Relaxed structures from a DFT study of Ga on As's site near the interface of pseudomorphic In0.5Ga0.5As on InP(001)

They can include metastable forms and reference structures, such as a clean host or a free molecule. Learned potentials proposed many of the starting structures, and made any amorphous part.

A periodic cell (As55Ga25In72P40, charge +2), relaxed in r2SCAN:
192
Lattice="11.8138 0 0 0 11.8138 0 0 0 35.5036" pbc="T T T"
As 4.368 1.568 0.765
As 10.275 1.564 0.769
As 1.528 4.331 0.765
As 7.434 4.332 0.766
As 4.368 7.473 0.766
As 10.273 7.473 0.764
As 1.526 10.239 0.766
As 7.434 10.238 0.765
Ga 2.942 2.943 2.234
Ga 8.848 2.944 2.235
In 5.895 5.897 2.199
In 11.801 5.896 2.193
Ga 8.848 8.849 2.234
Ga 2.943 8.851 2.234
In 5.896 11.805 2.194
In 11.802 11.801 2.201
As 1.596 1.444 3.685
As 7.499 1.442 3.685
As 4.297 4.433 3.687
As 10.203 4.435 3.683
As 1.593 7.348 3.68
As 7.502 7.347 3.688
As 4.296 10.344 3.683
As 10.199 10.334 3.688
In 5.892 2.932 5.13
In 11.8 2.934 5.123
In 5.893 8.844 5.123
In 11.798 8.83 5.126
Ga 2.938 5.89 5.156
Ga 8.849 5.883 5.162
Ga 2.942 11.796 5.159
Ga 8.846 11.793 5.157
As 10.219 1.449 6.606
As 4.311 1.453 6.623
As 1.58 4.4 6.612
As 7.493 4.391 6.618
As 10.22 7.346 6.624
As 4.306 7.365 6.609
As 1.572 10.31 6.602
As 7.485 10.306 6.615
Ga 2.94 2.932 8.07
Ga 8.854 2.906 8.067
In 5.892 5.879 8.065
In 11.801 5.857 8.096
Ga 2.927 8.838 8.054
Ga 8.851 8.829 8.063
In 5.897 11.786 8.09
In 11.799 11.782 8.075
As 1.582 1.443 9.543
As 4.304 4.397 9.538
As 7.498 7.345 9.526
As 1.581 7.362 9.536
As 4.283 10.3 9.535
As 10.21 10.299 9.539
As 7.511 1.436 9.559
As 10.22 4.34 9.562
In 5.902 2.922 10.998
Ga 8.852 5.849 10.969
Ga 2.94 5.885 10.982
In 5.886 8.819 10.972
In 11.785 8.821 11.012
Ga 8.846 11.746 11.02
Ga 2.945 11.801 10.999
In 11.809 2.869 11.062
As 4.323 7.329 12.448
As 10.196 7.31 12.437
As 4.316 1.443 12.472
As 1.581 4.417 12.463
As 7.498 4.398 12.457
As 1.587 10.296 12.469
As 7.46 10.288 12.455
As 10.229 1.332 12.57
Ga 8.865 2.932 13.913
Ga 2.975 2.968 13.895
In 5.898 5.862 13.939
In 11.79 5.882 13.94
Ga 2.992 8.842 13.884
Ga 8.834 8.779 13.902
In 5.91 11.786 13.951
In 0.132 11.763 14.107
As 1.619 7.391 15.344
Ga 10.009 10.313 15.342
As 7.496 1.504 15.396
As 1.662 1.556 15.434
As 4.305 4.402 15.398
As 10.212 4.388 15.399
As 7.458 7.365 15.376
As 4.309 10.301 15.398
Ga 3.011 0.036 16.836
Ga 8.859 5.926 16.797
Ga 8.873 0.114 16.925
In 0.009 2.979 16.913
In 5.92 2.993 16.932
Ga 2.969 5.917 16.867
In 0.172 8.917 16.892
In 5.922 8.867 16.887
As 10.276 7.398 18.217
As 4.396 1.411 18.338
As 1.542 4.559 18.328
As 7.472 4.569 18.325
As 4.375 7.314 18.324
As 1.586 10.517 18.346
As 7.448 10.469 18.305
As 10.285 1.453 18.378
In 2.958 2.986 19.909
In 8.862 3.028 19.942
In 5.911 5.935 19.95
In 0.009 5.992 19.903
In 2.978 8.884 19.914
In 8.861 8.905 19.886
In 5.918 0.042 19.971
In 11.81 0.04 19.975
P 1.482 1.533 21.399
P 7.395 1.534 21.399
P 4.448 4.434 21.389
P 10.366 4.495 21.378
P 1.476 7.446 21.384
P 7.391 7.438 21.376
P 4.451 10.347 21.397
P 10.348 10.336 21.391
In 2.96 0.033 22.874
In 8.873 0.027 22.872
In 0.01 3.008 22.892
In 5.91 2.982 22.913
In 2.959 5.934 22.861
In 8.866 5.953 22.871
In 0.005 8.89 22.909
In 5.922 8.885 22.903
P 10.345 1.51 24.334
P 1.492 4.47 24.348
P 7.4 4.468 24.343
P 4.434 7.402 24.34
P 1.49 10.37 24.348
P 7.399 10.371 24.348
P 4.433 1.495 24.353
P 10.34 7.408 24.356
In 0.005 0.032 25.829
In 5.913 0.02 25.839
In 2.957 2.978 25.838
In 8.866 2.978 25.833
In 0.004 5.931 25.839
In 5.91 5.929 25.834
In 2.96 8.882 25.834
In 8.865 8.887 25.842
P 1.481 1.498 27.301
P 7.389 1.498 27.298
P 10.344 4.45 27.3
P 4.438 4.452 27.3
P 1.482 7.404 27.3
P 7.386 7.403 27.3
P 4.437 10.355 27.301
P 10.346 10.365 27.298
In 2.955 0.015 28.784
In 8.862 0.018 28.785
In 0 2.969 28.785
In 5.909 2.968 28.783
In 2.955 5.923 28.786
In 8.861 5.922 28.785
In 0.002 8.879 28.781
In 5.908 8.874 28.785
P 4.427 1.498 30.252
P 10.333 1.499 30.255
P 1.484 4.435 30.254
P 7.391 4.435 30.253
P 4.426 7.404 30.255
P 10.334 7.406 30.25
P 1.484 10.342 30.253
P 7.392 10.342 30.252
In 5.904 0.007 31.711
In 11.811 0.007 31.712
In 5.904 5.914 31.712
In 11.811 5.915 31.711
In 2.951 2.961 31.752
In 8.857 2.961 31.754
In 2.95 8.868 31.753
In 8.858 8.868 31.752
P 1.468 1.458 33.208
P 7.375 1.458 33.209
P 4.434 4.459 33.208
P 10.341 4.459 33.209
P 1.468 7.365 33.209
P 7.375 7.365 33.207
P 4.434 10.366 33.209
P 10.341 10.366 33.208
In 2.946 0 34.711
In 5.9 2.953 34.657
In 11.806 2.951 34.659
In 2.946 5.906 34.711
In 8.853 5.906 34.71
In 5.899 8.859 34.657
In 11.806 8.86 34.658
In 8.854 11.812 34.712

A periodic cell (As55Ga25In72P40, charge -2), relaxed in r2SCAN:
192
Lattice="11.8138 0 0 0 11.8138 0 0 0 35.5036" pbc="T T T"
As 4.373 1.569 0.76
As 10.28 1.571 0.76
As 1.53 4.339 0.76
As 7.439 4.339 0.761
As 4.373 7.477 0.761
As 10.28 7.475 0.759
As 1.533 10.245 0.761
As 7.436 10.246 0.759
In 0.001 0.002 2.206
In 5.906 0 2.21
Ga 2.952 2.953 2.237
Ga 8.86 2.954 2.241
In -0.001 5.907 2.209
In 5.907 5.908 2.208
Ga 2.954 8.861 2.241
Ga 8.858 8.86 2.234
As 1.603 1.462 3.679
As 7.511 1.461 3.68
As 4.304 4.444 3.674
As 10.212 4.445 3.683
As 1.603 7.368 3.68
As 7.511 7.369 3.679
As 4.306 10.351 3.683
As 10.211 10.351 3.67
In 0.002 2.951 5.149
In 5.906 2.953 5.141
In 5.912 8.86 5.149
In 11.811 8.862 5.138
Ga 2.953 0 5.167
Ga 2.957 5.903 5.162
Ga 8.862 5.91 5.167
Ga 8.866 11.809 5.16
As 4.32 1.474 6.609
As 10.231 1.462 6.606
As 1.594 4.433 6.61
As 7.494 4.433 6.604
As 4.321 7.375 6.606
As 10.228 7.386 6.61
As 1.581 10.341 6.606
As 7.508 10.338 6.608
In 5.917 0 8.095
Ga 2.954 2.95 8.082
Ga 8.862 2.946 8.063
In 0.008 5.913 8.1
In 5.912 5.907 8.105
Ga 2.948 8.855 8.066
Ga 8.871 8.865 8.089
In 0 11.807 8.117
As 1.599 1.488 9.548
As 7.505 1.494 9.535
As 4.312 4.418 9.545
As 10.222 4.409 9.511
As 1.599 7.4 9.546
As 7.508 7.397 9.541
As 4.308 10.322 9.508
As 10.22 10.327 9.566
Ga 8.854 0.018 11.03
In 5.911 2.951 11.041
In 11.802 2.954 11.034
Ga 2.956 5.908 11.016
Ga 8.88 5.893 10.985
In 5.898 8.874 11.016
Ga 2.964 11.796 11
In 0.013 8.862 11.07
As 4.319 1.45 12.474
As 10.247 1.46 12.484
As 1.588 4.446 12.478
As 7.499 4.462 12.467
As 10.215 7.337 12.456
As 4.333 7.362 12.473
As 7.486 10.343 12.454
As 1.609 10.38 12.484
Ga 2.952 2.944 13.923
Ga 8.861 2.954 13.902
Ga 2.959 8.857 13.913
Ga 8.935 8.902 13.928
In 5.936 0.007 13.982
In 0.013 5.929 13.993
In 5.914 5.905 14.005
In 11.755 11.723 14.069
As 1.606 1.499 15.38
As 7.497 1.552 15.419
As 4.298 4.393 15.402
As 10.217 4.399 15.408
As 1.627 7.421 15.435
As 7.524 7.415 15.387
As 4.321 10.306 15.409
Ga 10.167 10.279 15.43
Ga 2.947 0.002 16.836
Ga 2.965 5.906 16.828
Ga 8.868 5.925 16.842
In 11.761 8.92 16.84
Ga 8.899 11.784 16.773
In 0.005 2.928 16.9
In 5.9 2.97 16.908
In 5.947 8.866 16.908
As 4.372 1.375 18.334
As 10.247 1.39 18.338
As 1.54 4.53 18.324
As 7.456 4.533 18.336
As 4.377 7.291 18.325
As 10.309 7.267 18.343
As 1.563 10.41 18.334
As 7.441 10.474 18.35
In 8.864 8.858 19.841
In 0.006 0.001 19.891
In 2.95 2.952 19.869
In 8.874 2.964 19.893
In 5.913 5.915 19.926
In 11.803 5.884 19.944
In 2.969 8.866 19.886
In 5.888 11.794 19.952
P 1.464 1.499 21.39
P 7.369 1.505 21.395
P 4.434 4.412 21.389
P 10.34 4.404 21.434
P 1.471 7.404 21.39
P 7.382 7.417 21.393
P 4.425 10.313 21.434
P 10.344 10.318 21.374
In 8.861 0 22.824
In 2.951 5.91 22.837
In 8.855 5.92 22.847
In 2.937 0.008 22.85
In 0 2.942 22.893
In 5.904 2.959 22.88
In 5.916 8.862 22.892
In 11.809 8.867 22.866
P 4.417 1.477 24.352
P 10.324 1.462 24.355
P 1.481 4.441 24.352
P 7.382 4.446 24.353
P 4.422 7.378 24.352
P 10.33 7.389 24.351
P 1.468 10.347 24.355
P 7.395 10.353 24.353
In 5.903 0.006 25.812
In 2.95 2.961 25.82
In 8.854 2.957 25.812
In 5.9 5.911 25.821
In 11.809 5.913 25.812
In 2.947 8.865 25.813
In 8.86 8.869 25.821
In 11.803 11.812 25.825
P 1.469 1.481 27.302
P 7.376 1.482 27.302
P 4.426 4.436 27.308
P 10.333 4.436 27.298
P 1.47 7.388 27.302
P 7.378 7.39 27.302
P 4.427 10.343 27.298
P 10.332 10.341 27.315
In 2.948 0.005 28.771
In 8.851 0.007 28.776
In 5.901 2.958 28.773
In 11.807 2.959 28.77
In 2.946 5.913 28.774
In 8.855 5.911 28.771
In 5.901 8.866 28.77
In 11.81 8.862 28.776
P 4.419 1.488 30.253
P 10.326 1.49 30.253
P 1.476 4.426 30.253
P 7.385 4.427 30.253
P 4.42 7.397 30.253
P 10.326 7.394 30.254
P 1.479 10.334 30.253
P 7.382 10.333 30.254
In 5.901 0.005 31.708
In 11.809 0.005 31.707
In 2.948 2.958 31.748
In 8.855 2.959 31.748
In 5.902 5.912 31.707
In 11.808 5.91 31.708
In 2.949 8.865 31.749
In 8.855 8.865 31.748
P 1.466 1.457 33.205
P 7.373 1.457 33.205
P 4.433 4.457 33.205
P 10.339 4.457 33.205
P 1.467 7.364 33.205
P 7.373 7.363 33.205
P 4.432 10.364 33.205
P 10.339 10.364 33.205
In 2.949 0.003 34.713
In 8.856 0.004 34.714
In 5.903 2.957 34.662
In 11.809 2.957 34.661
In 2.949 5.91 34.714
In 8.856 5.91 34.713
In 5.902 8.864 34.661
In 11.81 8.864 34.662

A periodic cell (As55Ga25In72P40, charge -1, net moment 1 μB), relaxed in r2SCAN:
192
Lattice="11.8138 0 0 0 11.8138 0 0 0 35.5036" pbc="T T T"
As 4.378 1.565 0.765
As 10.285 1.566 0.766
As 1.535 4.333 0.765
As 7.443 4.333 0.765
As 4.378 7.473 0.765
As 10.284 7.471 0.764
As 1.537 10.24 0.765
As 7.442 10.24 0.764
Ga 2.956 2.947 2.24
Ga 8.864 2.947 2.243
In 0.002 5.901 2.208
In 5.911 5.902 2.208
Ga 2.957 8.855 2.243
Ga 8.863 8.853 2.239
In 0.005 11.808 2.208
In 5.909 11.808 2.209
As 1.609 1.453 3.684
As 7.515 1.451 3.684
As 4.31 4.438 3.681
As 10.216 4.438 3.687
As 1.607 7.359 3.683
As 7.515 7.359 3.685
As 4.31 10.345 3.687
As 10.218 10.341 3.678
In 0.005 2.942 5.144
In 5.911 2.944 5.14
In 0.002 8.848 5.141
In 5.914 8.851 5.144
Ga 2.958 5.895 5.162
Ga 8.866 5.897 5.17
Ga 2.958 11.805 5.168
Ga 8.87 11.799 5.16
As 4.327 1.464 6.616
As 10.235 1.453 6.609
As 1.597 4.419 6.612
As 7.502 4.416 6.614
As 4.324 7.368 6.609
As 10.234 7.368 6.619
As 1.588 10.328 6.61
As 7.513 10.323 6.611
Ga 2.959 2.941 8.078
Ga 8.868 2.928 8.069
In 0.009 5.888 8.103
In 5.913 5.895 8.095
Ga 2.954 8.846 8.065
Ga 8.874 8.848 8.086
In 0.004 11.796 8.107
In 5.928 11.802 8.092
As 1.604 1.474 9.548
As 4.318 4.407 9.545
As 10.232 4.377 9.533
As 1.6 7.385 9.543
As 7.513 7.373 9.542
As 4.322 10.312 9.515
As 7.518 1.471 9.55
As 10.224 10.315 9.562
In 5.917 2.938 11.03
Ga 2.956 5.896 11.002
Ga 8.877 5.865 10.982
In 5.911 8.855 11.01
Ga 2.981 11.798 10.987
Ga 8.866 11.802 11.037
In 11.807 2.911 11.054
In 0.011 8.846 11.051
As 10.212 7.322 12.444
As 4.328 1.446 12.478
As 10.261 1.401 12.533
As 1.592 4.433 12.472
As 7.511 4.425 12.476
As 4.341 7.345 12.463
As 7.492 10.323 12.47
As 1.631 10.354 12.455
Ga 8.868 2.922 13.923
Ga 2.963 2.951 13.915
Ga 8.912 8.841 13.925
Ga 2.985 8.858 13.888
In 5.911 5.881 13.982
In 11.808 5.9 13.965
In 5.938 11.811 13.981
In 0.045 11.685 14.087
As 1.622 1.521 15.396
As 7.507 1.517 15.441
As 4.293 4.402 15.408
As 10.21 4.395 15.411
As 1.616 7.421 15.38
As 7.493 7.399 15.384
As 4.315 10.309 15.408
Ga 10.102 10.319 15.387
Ga 2.974 0.033 16.833
Ga 2.947 5.918 16.839
Ga 8.854 5.928 16.823
In 11.807 2.933 16.905
In 5.909 2.979 16.912
In 0.049 8.939 16.852
In 5.929 8.867 16.905
Ga 8.881 11.767 16.87
As 4.37 1.406 18.344
As 1.52 4.546 18.321
As 7.453 4.555 18.337
As 4.358 7.304 18.325
As 10.281 7.344 18.281
As 1.565 10.476 18.34
As 10.239 1.409 18.359
As 7.398 10.469 18.378
In 11.802 0.032 19.927
In 2.938 2.979 19.881
In 8.86 2.989 19.908
In 5.9 5.928 19.931
In 11.794 5.945 19.912
In 2.955 8.878 19.891
In 8.847 8.881 19.867
In 5.872 0.015 19.975
P 1.462 1.523 21.398
P 7.367 1.524 21.404
P 4.429 4.427 21.392
P 10.339 4.453 21.404
P 1.459 7.424 21.388
P 7.372 7.426 21.393
P 4.408 10.331 21.429
P 10.338 10.329 21.385
In 8.856 0.016 22.841
In 2.944 5.925 22.843
In 2.929 0.023 22.865
In 5.897 2.974 22.894
In 11.806 2.981 22.886
In 8.848 5.935 22.857
In 5.904 8.877 22.893
In 11.803 8.879 22.884
P 10.325 1.488 24.346
P 4.417 7.39 24.35
P 4.415 1.488 24.356
P 1.478 4.457 24.352
P 7.381 4.457 24.354
P 10.326 7.398 24.356
P 1.465 10.359 24.359
P 7.388 10.363 24.351
In 5.901 0.015 25.822
In 11.8 0.018 25.827
In 2.945 2.971 25.827
In 8.853 2.967 25.821
In 5.897 5.922 25.827
In 11.807 5.923 25.824
In 2.946 8.874 25.822
In 8.854 8.879 25.828
P 1.469 1.489 27.304
P 7.378 1.489 27.303
P 4.426 4.443 27.307
P 10.334 4.442 27.302
P 1.471 7.396 27.304
P 7.377 7.396 27.304
P 4.427 10.349 27.301
P 10.332 10.352 27.309
In 2.948 0.01 28.777
In 8.852 0.012 28.782
In 5.902 2.963 28.778
In 11.807 2.964 28.778
In 2.947 5.918 28.78
In 8.855 5.917 28.777
In 5.901 8.871 28.778
In 11.809 8.871 28.778
P 4.422 1.491 30.255
P 10.329 1.493 30.256
P 1.479 4.429 30.256
P 7.387 4.429 30.255
P 4.422 7.399 30.256
P 10.329 7.398 30.255
P 1.48 10.336 30.255
P 7.385 10.336 30.257
In 5.903 0.006 31.712
In 11.811 0.005 31.712
In 5.904 5.912 31.711
In 11.81 5.912 31.712
In 2.95 2.958 31.753
In 8.857 2.959 31.753
In 2.95 8.866 31.753
In 8.857 8.865 31.753
P 1.47 1.455 33.209
P 7.377 1.455 33.209
P 4.436 4.456 33.209
P 10.343 4.455 33.209
P 1.471 7.362 33.209
P 7.377 7.362 33.208
P 4.436 10.363 33.209
P 10.343 10.362 33.209
In 2.953 0 34.717
In 8.86 0 34.717
In -0.001 2.954 34.664
In 5.907 2.954 34.664
In 2.953 5.907 34.717
In 8.859 5.906 34.716
In 0 8.861 34.664
In 5.906 8.861 34.663

A periodic cell (As55Ga25In72P40, charge +1, net moment 1 μB), relaxed in HSE06:
192
Lattice="11.8138 0 0 0 11.8138 0 0 0 35.5036" pbc="T T T"
As 4.375 1.558 0.743
As 10.282 1.556 0.746
As 1.53 4.333 0.743
As 7.437 4.333 0.744
As 4.375 7.464 0.745
As 10.281 7.463 0.742
As 1.53 10.24 0.744
As 7.436 10.239 0.743
Ga 2.95 2.941 2.214
Ga 8.857 2.94 2.216
In 5.903 5.894 2.183
In 11.809 5.894 2.181
Ga 2.95 8.848 2.215
Ga 8.856 8.844 2.213
In 5.902 11.801 2.18
In 11.81 11.799 2.185
As 1.597 1.444 3.667
As 7.502 1.441 3.667
As 4.308 4.43 3.668
As 10.215 4.43 3.667
As 1.595 7.349 3.665
As 7.504 7.348 3.669
As 4.308 10.339 3.668
As 10.214 10.33 3.666
In 5.902 2.931 5.115
In 11.81 2.933 5.114
Ga 2.948 5.887 5.139
Ga 8.857 5.882 5.145
In 5.903 8.841 5.114
In 11.806 8.832 5.116
Ga 2.95 11.796 5.143
Ga 8.857 11.787 5.137
As 10.23 1.444 6.592
As 4.322 1.455 6.606
As 1.583 4.405 6.601
As 7.491 4.397 6.603
As 4.317 7.363 6.596
As 10.229 7.35 6.609
As 1.576 10.313 6.594
As 7.491 10.309 6.601
Ga 8.86 2.905 8.047
Ga 2.941 8.836 8.044
Ga 2.951 2.933 8.057
In 5.9 5.88 8.059
In 11.809 5.865 8.082
Ga 8.858 8.829 8.055
In 5.908 11.787 8.072
In 11.809 11.785 8.07
As 7.504 1.447 9.546
As 1.588 1.454 9.538
As 10.226 4.347 9.537
As 4.313 4.401 9.536
As 1.584 7.369 9.532
As 7.495 7.351 9.525
As 4.302 10.305 9.523
As 10.218 10.302 9.536
In 0 2.888 11.041
In 5.907 2.925 10.999
Ga 8.852 5.838 10.954
Ga 2.945 5.887 10.979
In 5.893 8.826 10.977
In 11.8 8.829 11.007
Ga 2.963 11.801 10.984
Ga 8.847 11.757 11.003
As 10.21 7.295 12.414
As 4.328 1.444 12.478
As 10.225 1.372 12.539
As 1.583 4.42 12.469
As 7.493 4.403 12.469
As 4.323 7.34 12.459
As 1.594 10.319 12.463
As 7.469 10.296 12.461
Ga 8.859 2.929 13.921
Ga 2.977 2.963 13.902
In 5.9 5.872 13.95
In 11.781 5.87 13.936
Ga 8.86 8.75 13.871
Ga 2.994 8.866 13.886
In 0.128 11.807 14.045
In 5.922 11.791 13.959
As 1.605 7.396 15.342
Ga 9.976 10.388 15.278
As 7.507 1.492 15.426
As 1.649 1.558 15.444
As 4.309 4.404 15.414
As 10.213 4.385 15.414
As 7.465 7.376 15.388
As 4.32 10.307 15.414
Ga 3.009 0.038 16.84
Ga 8.841 5.905 16.808
In 0.01 2.979 16.928
In 5.918 2.978 16.936
Ga 2.967 5.916 16.873
In 5.931 8.869 16.905
Ga 8.894 0.097 16.982
In 0.24 8.768 17.063
As 4.368 7.327 18.342
As 10.235 7.364 18.285
As 4.38 1.417 18.364
As 10.291 1.475 18.422
As 1.533 4.563 18.353
As 7.451 4.56 18.353
As 1.575 10.529 18.377
As 7.434 10.464 18.357
In 2.95 2.99 19.923
In 11.81 5.97 19.942
In 2.976 8.888 19.938
In 8.845 8.912 19.929
In 5.905 0.04 19.984
In 11.799 0.047 20.005
In 8.85 3.027 19.963
In 5.899 5.939 19.959
P 1.477 1.537 21.422
P 7.381 1.533 21.421
P 4.437 4.44 21.408
P 10.349 4.486 21.415
P 1.467 7.445 21.404
P 7.375 7.433 21.404
P 10.341 10.34 21.422
P 4.439 10.354 21.424
In 2.95 0.034 22.891
In 8.859 0.032 22.887
In 0 3.002 22.91
In 5.902 2.985 22.92
In 2.951 5.935 22.872
In 8.854 5.954 22.891
In 0 8.889 22.924
In 5.91 8.886 22.917
P 4.426 1.498 24.366
P 10.336 1.507 24.353
P 1.484 4.471 24.361
P 7.388 4.467 24.359
P 4.424 7.402 24.354
P 10.332 7.41 24.37
P 1.481 10.371 24.364
P 7.389 10.371 24.362
In 5.905 0.023 25.844
In 11.81 0.03 25.839
In 2.95 2.979 25.843
In 8.858 2.979 25.839
In 5.902 5.931 25.84
In 11.811 5.931 25.845
In 2.953 8.882 25.841
In 8.858 8.889 25.848
P 1.475 1.498 27.305
P 7.384 1.497 27.304
P 10.338 4.45 27.305
P 4.431 4.451 27.305
P 1.476 7.404 27.305
P 7.381 7.403 27.304
P 4.432 10.356 27.305
P 10.339 10.363 27.305
In 2.95 0.015 28.782
In 8.857 0.018 28.785
In 5.904 2.969 28.782
In 11.81 2.969 28.783
In 2.95 5.923 28.785
In 8.856 5.922 28.783
In 5.904 8.875 28.783
In 11.811 8.878 28.782
P 4.425 1.495 30.248
P 10.332 1.496 30.25
P 1.481 4.434 30.249
P 7.388 4.434 30.248
P 4.424 7.402 30.249
P 10.332 7.403 30.247
P 1.482 10.342 30.248
P 7.388 10.341 30.248
In 5.903 0.006 31.705
In 11.81 0.006 31.706
In 2.95 2.96 31.742
In 8.856 2.96 31.743
In 5.903 5.913 31.705
In 11.809 5.914 31.705
In 2.949 8.867 31.742
In 8.857 8.867 31.742
P 1.47 1.458 33.194
P 7.377 1.457 33.194
P 4.435 4.454 33.194
P 10.342 4.454 33.194
P 1.47 7.364 33.194
P 7.377 7.364 33.193
P 4.434 10.361 33.194
P 10.341 10.361 33.194
In 5.903 2.951 34.644
In 11.809 2.95 34.645
In 5.902 8.857 34.644
In 11.809 8.858 34.645
In 2.949 5.905 34.693
In 8.855 5.903 34.692
In 2.949 11.811 34.693
In 8.856 11.811 34.693

A periodic cell (As55Ga25In72P40), relaxed in HSE06:
192
Lattice="11.8138 0 0 0 11.8138 0 0 0 35.5036" pbc="T T T"
As 4.381 1.554 0.745
As 10.289 1.552 0.748
As 1.535 4.331 0.745
As 7.443 4.331 0.746
As 4.381 7.461 0.746
As 10.287 7.46 0.744
As 1.536 10.238 0.745
As 7.441 10.237 0.745
Ga 2.957 2.937 2.22
Ga 8.863 2.936 2.222
In 0.001 5.89 2.188
In 5.91 5.891 2.191
Ga 2.957 8.845 2.222
Ga 8.862 8.841 2.219
In 0.004 11.795 2.192
In 5.909 11.798 2.188
As 1.606 1.439 3.672
As 7.511 1.437 3.672
As 4.317 4.423 3.671
As 10.223 4.423 3.672
As 1.603 7.344 3.669
As 7.513 7.344 3.674
As 4.316 10.332 3.672
As 10.224 10.323 3.67
In 0.004 2.925 5.127
In 5.911 2.925 5.128
Ga 2.957 5.879 5.148
In 0 8.823 5.13
In 5.913 8.835 5.126
Ga 8.869 11.781 5.146
Ga 8.866 5.877 5.157
Ga 2.961 11.789 5.154
As 4.335 1.444 6.615
As 10.24 1.436 6.601
As 1.594 4.395 6.606
As 7.503 4.39 6.612
As 10.244 7.335 6.621
As 4.328 7.352 6.599
As 1.584 10.307 6.6
As 7.51 10.299 6.605
Ga 2.958 2.92 8.071
Ga 8.871 2.9 8.068
In 0.005 5.842 8.107
In 5.911 5.872 8.075
Ga 2.951 8.826 8.051
Ga 8.876 8.819 8.072
In 0.004 11.774 8.09
In 5.934 11.778 8.084
As 1.595 1.447 9.55
As 4.325 4.386 9.54
As 7.514 7.338 9.533
As 1.594 7.357 9.535
As 4.322 10.293 9.512
As 7.524 1.439 9.563
As 10.245 4.319 9.566
As 10.229 10.293 9.554
In 5.919 2.915 11.018
Ga 8.871 5.826 10.975
Ga 2.951 5.869 10.987
In 0.007 8.819 11.027
In 5.907 8.819 10.982
Ga 2.988 11.788 10.979
Ga 8.87 11.758 11.044
In 11.802 2.831 11.1
As 4.354 7.31 12.449
As 10.211 7.3 12.429
As 1.644 10.309 12.441
As 4.333 1.436 12.482
As 1.582 4.407 12.472
As 7.518 4.379 12.483
As 7.462 10.297 12.464
As 10.267 1.292 12.627
Ga 2.967 2.944 13.912
In 11.788 5.87 13.945
Ga 3.024 8.844 13.865
Ga 8.859 8.777 13.881
Ga 8.87 2.888 13.951
In 5.911 5.845 13.964
In 5.932 11.802 13.981
In 0.157 11.592 14.165
As 1.627 7.398 15.328
As 1.631 1.53 15.428
As 4.289 4.403 15.416
As 10.209 4.389 15.419
As 7.454 7.383 15.382
As 4.315 10.311 15.415
Ga 9.945 10.351 15.358
As 7.481 1.51 15.464
Ga 8.853 5.943 16.808
Ga 3.018 0.07 16.85
In 11.8 2.942 16.921
In 5.915 3.01 16.933
Ga 2.947 5.92 16.858
In 0.239 8.943 16.881
In 5.918 8.872 16.911
Ga 8.831 11.804 16.95
As 10.274 7.462 18.2
As 1.5 4.563 18.331
As 4.349 7.324 18.339
As 10.234 1.438 18.388
As 4.38 1.453 18.376
As 7.46 4.59 18.351
As 7.356 10.474 18.411
As 1.591 10.551 18.38
In 2.926 3.012 19.909
In 8.852 3.024 19.933
In 5.895 5.952 19.948
In 11.789 6.02 19.88
In 2.962 8.897 19.921
In 8.841 8.921 19.891
In 5.863 0.054 20.009
In 11.779 0.066 19.971
P 1.457 1.55 21.412
P 7.37 1.552 21.421
P 4.426 4.454 21.402
P 10.341 4.516 21.378
P 7.375 7.448 21.393
P 1.451 7.454 21.391
P 4.403 10.361 21.442
P 10.332 10.351 21.406
In 2.921 0.047 22.887
In 8.852 0.044 22.865
In 5.891 2.998 22.908
In 11.799 3.03 22.88
In 2.938 5.949 22.854
In 8.846 5.96 22.868
In 5.905 8.9 22.901
In 11.799 8.9 22.903
P 10.328 1.525 24.338
P 4.416 7.413 24.346
P 4.413 1.509 24.36
P 1.474 4.482 24.352
P 7.38 4.479 24.354
P 10.323 7.417 24.36
P 1.461 10.379 24.365
P 7.385 10.383 24.355
In 5.897 0.033 25.829
In 11.795 0.045 25.827
In 2.94 2.99 25.83
In 8.85 2.988 25.825
In 5.894 5.942 25.828
In 11.803 5.942 25.832
In 2.945 8.892 25.827
In 8.851 8.897 25.834
P 1.468 1.506 27.3
P 7.378 1.504 27.297
P 4.425 4.459 27.3
P 10.332 4.457 27.299
P 1.471 7.411 27.3
P 7.375 7.411 27.299
P 4.426 10.363 27.299
P 10.331 10.371 27.301
In 2.945 0.022 28.773
In 8.85 0.024 28.778
In 5.899 2.976 28.773
In 11.805 2.976 28.776
In 2.945 5.929 28.777
In 8.852 5.929 28.774
In 5.899 8.882 28.775
In 11.806 8.886 28.772
P 4.423 1.499 30.244
P 10.329 1.5 30.247
P 1.479 4.438 30.246
P 7.386 4.438 30.245
P 4.422 7.406 30.246
P 10.33 7.407 30.243
P 1.48 10.346 30.245
P 7.385 10.345 30.246
In 5.901 0.011 31.702
In 11.809 0.01 31.702
In 2.949 2.963 31.739
In 8.855 2.964 31.74
In 5.902 5.917 31.702
In 11.808 5.918 31.702
In 2.948 8.871 31.739
In 8.856 8.87 31.738
P 1.471 1.458 33.193
P 7.378 1.458 33.194
P 4.436 4.455 33.193
P 10.343 4.454 33.193
P 1.471 7.366 33.193
P 7.378 7.365 33.192
P 4.436 10.361 33.193
P 10.343 10.361 33.193
In 5.905 2.952 34.647
In 11.811 2.951 34.647
In 5.905 8.858 34.646
In 11.812 8.858 34.647
In 2.951 5.905 34.695
In 8.858 5.904 34.694
In 2.951 11.812 34.694
In 8.858 11.811 34.695
